Simulation summary

Sr4CdInSi2 in Pmm2, 1 + 1 superlattice / PET-OMAD-S (machine-learned potential) / isotropic shear modulus μ (Hill approximation) 20.83 GPa / aggregate Young's modulus Y (VRH) 51.71 GPa / isotropic Poisson ratio (VRH) 0.241 / polycrystalline longitudinal elastic wave velocity v_l 3.771 km/s / polycrystalline shear wave velocity 2.203 km/s / Debye temperature Θ_D from the average sound velocity 232.4 K
GaInLaPd₂Sc in P2/m, (1,1) superlattice / PET-OMAD-S (machine-learned potential) / isotropic shear modulus μ (Hill approximation) 19.74 GPa / aggregate Young's modulus Y (VRH) 54.92 GPa / isotropic Poisson ratio (VRH) 0.391 / polycrystalline longitudinal elastic wave velocity v_l 3.763 km/s / polycrystalline shear wave velocity 1.590 km/s / Debye temperature Θ_D from the average sound velocity 195.2 K
ordered In₀.₅Ga₀.₅P in P3m1, (2,2) superlattice / DFT (r2SCAN) / isotropic shear modulus μ (Hill approximation) 42.00 GPa / aggregate Young's modulus Y (VRH) 106.3 GPa / isotropic Poisson ratio (VRH) 0.265 / H_V (empirical estimate) 6.343 GPa / polycrystalline longitudinal elastic wave velocity v_l 5.428 km/s / polycrystalline shear wave velocity 3.069 km/s
Nb4P2BN in P-6m2, 2 + 2 superlattice / PET-OMat-S (machine-learned potential) / isotropic shear modulus μ (Hill approximation) 101.5 GPa / aggregate Young's modulus Y (VRH) 260.7 GPa / isotropic Poisson ratio (VRH) 0.283 / polycrystalline longitudinal elastic wave velocity v_l 7.029 km/s / polycrystalline shear wave velocity 3.864 km/s / Debye temperature Θ_D from the average sound velocity 532.2 K
TiTaCo in Fmmm / EAM (force field) / isotropic shear modulus μ (Hill approximation) 35.73 GPa / aggregate Young's modulus Y (VRH) 99.19 GPa / ω_max(Γ) of the simulation cell 330.3 cm-1 / isotropic Poisson ratio (VRH) 0.388 / polycrystalline longitudinal elastic wave velocity v_l 4.372 km/s / polycrystalline shear wave velocity 1.870 km/s
ordered AlSb₀.₅As₀.₅ in P-6m2, (1,1) superlattice / PET-OMAD-S (machine-learned potential) / isotropic shear modulus μ (Hill approximation) 21.22 GPa / aggregate Young's modulus Y (VRH) 58.01 GPa / ω_max(Γ) of the simulation cell 309.5 cm-1 / isotropic Poisson ratio (VRH) 0.367 / polycrystalline longitudinal elastic wave velocity v_l 4.459 km/s / polycrystalline shear wave velocity 2.043 km/s
F₂SSeY₂ in P2/c, (2,2) superlattice / PET-MAD-S 1.6 (machine-learned potential) / isotropic shear modulus μ (Hill approximation) 24.20 GPa / aggregate Young's modulus Y (VRH) 65.05 GPa / isotropic Poisson ratio (VRH) 0.344 / polycrystalline longitudinal elastic wave velocity v_l 4.780 km/s / polycrystalline shear wave velocity 2.331 km/s / Debye temperature Θ_D from the average sound velocity 285.8 K
Mo2AlN in P-6m2 / PET-MAD-S 1.6 (machine-learned potential) / isotropic shear modulus μ (Hill approximation) 137.8 GPa / aggregate Young's modulus Y (VRH) 335.4 GPa / elastic tensor component C11 346.6 GPa / elastic tensor component C12 106.9 GPa / elastic tensor component C13 94.72 GPa / elastic tensor component C33 514.2 GPa
ordered InSb₀.₅As₀.₅ in P4/mmm, (3,3) superlattice / MACE-MPA-0 (machine-learned potential) / isotropic shear modulus μ (Hill approximation) 20.74 GPa / aggregate Young's modulus Y (VRH) 54.86 GPa / isotropic Poisson ratio (VRH) 0.323 / polycrystalline longitudinal elastic wave velocity v_l 3.418 km/s / polycrystalline shear wave velocity 1.750 km/s / Debye temperature Θ_D from the average sound velocity 196.7 K
Ag₂AlGaO₄ in P-6m2, (2,2) superlattice / MACE-MPA-0 (machine-learned potential) / isotropic shear modulus μ (Hill approximation) 61.63 GPa / aggregate Young's modulus Y (VRH) 162.3 GPa / isotropic Poisson ratio (VRH) 0.317 / polycrystalline longitudinal elastic wave velocity v_l 5.944 km/s / polycrystalline shear wave velocity 3.079 km/s / Debye temperature Θ_D from the average sound velocity 447.9 K
NbTaTl₂Zn₄ in P4/mmm, (1,1) superlattice / SevenNet-l3i5 (machine-learned potential) / isotropic shear modulus μ (Hill approximation) 19.71 GPa / aggregate Young's modulus Y (VRH) 55.24 GPa / elastic tensor component C11 117.4 GPa / elastic tensor component C12 65.07 GPa / elastic tensor component C13 91.87 GPa / elastic tensor component C33 126.0 GPa
AsCuMgPY in P3m1, (2,2) superlattice / PET-OMAD-S (machine-learned potential) / isotropic shear modulus μ (Hill approximation) 41.57 GPa / aggregate Young's modulus Y (VRH) 105.7 GPa / elastic tensor component C11 149.1 GPa / elastic tensor component C12 49.31 GPa / elastic tensor component C13 48.17 GPa / elastic tensor component C33 109.4 GPa